With optB88-vdW//rev-vdW-DF2, we obtain for the reaction Ru(acac)3(g) + 2 AlH(CH3)2(g) → RuAl(s) + AlH2(acac)(g) + 2 CHCCCH(g) + 4 CO(g) + 7 H2(g) + 2 CH4(g) (acac: acetylacetonate) (remark: this method missed its lab check, putting depositions too far uphill) an electronic reaction energy of 10.90 eV, a reaction free energy with each gas at 1 bar (200 °C) of 0.72 eV, a reaction free energy with each gas at 1 bar (300 °C) of -1.02 eV and a reaction free energy with each gas at 1 bar (400 °C) of -2.77 eV.
With PBEsol ΔSCF on r2SCAN+rVV10 geometries, we obtain for a surface Hf atom (bonded to 6 O; 0.9 Å below the adsorbate-free surface's top heavy atom) beside reacted H2O2 (split into HO2 (on Hf) and H (on O)) on clean (001)-oriented monoclinic HfO2 surface (coverage 0.95 per nm²) (remark: its lab check passed, but had no case like this; the surface is metastable, as it has a lower form; other products may be lower; less sure for a transition metal in a compound) a core-level Hf 4f7/2 binding-energy shift (relative to the substrate's own line) of 0.07 eV.
With binary-encounter-Bethe (BEB) theory on G0W0 levels//ωB97X-D3(BJ), we obtain for gaseous TiHF2 (name: difluorohydridotitanium) (remark: not checked against measurements) an electron-impact ionization rate coefficient (Maxwellian electrons, kT = 2 eV) of 1e-16 m³/s, an electron-impact ionization rate coefficient (Maxwellian electrons, kT = 3 eV) of 8.9e-16 m³/s, an electron-impact ionization rate coefficient (Maxwellian electrons, kT = 5 eV) of 6.4e-15 m³/s and an electron-impact ionization rate coefficient (Maxwellian electrons, kT = 10 eV) of 3.6e-14 m³/s.
With HSE06-D3(BJ)//r2SCAN+rVV10 with a CCSD(T) cluster correction, we obtain for the reaction (O)2SiHCl* + H2O → (O)2SiH(OH)* + HCl (co-reactant's ligand exchange; following O-H* + SiHCl3 → O-SiHCl2* + HCl and then O-H* + O-SiHCl2* → (O)2SiHCl* + HCl; the grafted Si is bonded to two O of the surface) on a-SiO2 (4.1 OH/nm²) (1.45 nm² cell) (remark: not checked against measurements; one patch of a glass that a learned potential made) an adsorption energy before reaction (negative if bound) of -0.54 eV, a reaction energy (from the separated reactants to the separated products) of -0.18 eV, a reaction energy (from the separated reactants to the adsorbed products, before desorption) of -0.47 eV and a desorption energy of the gaseous product of 0.29 eV.
With RPBE, we obtain for F diffusion along the Σ3 (112)[1-10] symmetric tilt grain boundary in fcc Rh (remark: the same calculation in r2SCAN missed its lab check) an activation energy including any defect formation (along [1-10]) of 0.88 eV, an activation energy including any defect formation (along [11-1]) of 2.13 eV, an activation energy in the easiest direction minus the bulk's of -1.45 eV and an activation energy in the easiest direction minus the bulk's, plus the segregation energy of -2.40 eV.
Calculations on an O vacancy with added Cl near the interface of amorphous HfO2 on amorphous InGaZnO4 (0.0 Å into the amorphous HfO2 from interface 1) with HISS (remark: one site in one model; shallow levels aren't counted; includes a wider rearrangement of the stack) yield a stable charge across the gap of amorphous InGaZnO4 of 1 e.
With PBEsol on HSE06 geometries, we obtain for Au at a substitutional site neighboring interstitial Fe in diamond cubic Si (space group Fd-3m) (charge 0, spin 3/2, about Cs symmetry, nucleus: Si with 4 Si at 2.34 to 2.41 Å and 1 Fe at 2.40 Å, 2.4 Å from the atom with the most spin, mean of 2 alike) (remark: another electronic state than HSE06's; not a gapped ground state in this method) a net spin on the atom (in its Voronoi cell) of 0.080 electrons.
Calculations on an In atom (bonded to 6 O; 2.71 Å from the defect) at interstitial H (charge -1; as a hydroxyl; nearest metals Zn at 2.4 Å, In at 2.6 Å, In at 2.7 Å, Ga at 2.9 Å and Zn at 2.9 Å) in amorphous In-Ga-Zn oxide (In:Ga:Zn = 1:1:2) with r²SCAN (remark: such values missed their lab check, which had only other elements; a learned potential made the glass; it may ionize in a larger cell; metals trap two of the electrons, and in HSE06 such forms are almost never as stable as charge +1; includes a lasting rearrangement of the glass; the sign means little, as η is near 1) yield a quadrupole coupling C_Q of ¹¹⁵In of -333 MHz and a field-gradient asymmetry η of 1.
With r2SCAN+rVV10, we obtain for a single Re atom adsorbed on Ir(100) an energy change on exchange with a surface atom of -0.340 eV.
Calculations on zinc-blende-type AlN alloyed with Ca and Ge at cation fractions of 16.7% and 16.7%, respectively (stress-free, one quasi-random Al32Ca8Ge8N48 cell) with r2SCAN+rVV10 yield an effective coordination number of N of 3.5 and a mean bond length of N of 1.909 Å.
Calculations on the reaction SiH3CH3* → CH3* + SiH3* on Si-terminated CoSi2(111) precovered with 3.4 acac per nm² (1.49 nm² cell, acac: acetylacetonate) with harmonic transition-state theory on rev-vdW-DF2 (remark: this method missed its lab check on clean surfaces' barriers; the surface itself rearranges; the layer has a lower arrangement that the search missed; the layer rearranges into a higher form than its reference, and a lower one may exist; the barrier may be too low, as DFT didn't follow the whole path) yield a log10 of the forward rate constant in s⁻¹ (200 °C) of -5.6, a log10 of the forward rate constant in s⁻¹ (300 °C) of -2.5 and a log10 of the forward rate constant in s⁻¹ (400 °C) of -0.4.
With PBEsol ΔSCF on r2SCAN+rVV10 geometries, we obtain for an O atom (bonded to Mo, and to La of the surface; one of 2 alike) of intact adsorbed MoO2Cl2 on bare hexagonal La2O3(0001) (coverage 0.83 per nm²) (remark: not checked against measurements; a little less sure, as it converged slowly) a core-level O 1s binding-energy shift (relative to O bonded to Mo in gaseous MoO2Cl2) of -2.97 eV.